Si(100)-(2×1), with one H on each dimer atom, bis(cyclopentadienyl)nickel adsorbed, 1.18 nm² cell; r²SCAN+rVV10; closest Ni···H contact, Ni of the molecule to H of the surface: 3.28 Å
SiOCH model surface of methylated a-SiO2 (2.8 Si-CH3/nm², 1.4 OH/nm²), bis(1-dimethylamino-2-propoxo)nickel adsorbed on a full inhibitor layer of (dimethylamino)trimethylsilane (bound by SiMe3(NMe2) + H* → SiC3H9* + C2H7N; 0.7 per nm²), 1.45 nm² periodic slab model; r²SCAN+rVV10 (remark: one patch of a glass that a learned potential made; the slab may have a lower form); closest Ni···H contact, Ni of the molecule to H of the surface: 2.52 Å; z-position of the precursor Ni relative to the top heavy atom of the undisturbed layer: 0.2 Å; q_Bader of the adsorbed molecule: 0.03 e